Computed values

We ran PBE on Au2CuSn3 (P-3m1, No. 164) and found that its DOS within ~0.4 eV of E_F is 0.362 states/eV per atom. When V2TaNbO8 (C2/m) is calculated with PBEsol, the DOS within ~0.4 eV of E_F is 0.529 states/eV per atom, the electron spin polarization in an energy window around E_F is 86.51 % and the largest local spin magnetic moment μ_spin is 1.652 μ_B. We ran r2SCAN on BaSnO2Te (P4/mmm) (remark: doubtful) and found that its DOS within ~0.2 eV of E_F is 0.198 states/eV per atom. When Pb3HfSn2O9 (Cmmm, No. 65) is calculated with SevenNet-0 (machine-learned potential), the softest optical mode frequency at q = 0 (negative if unstable) is -133.2 cm⁻¹.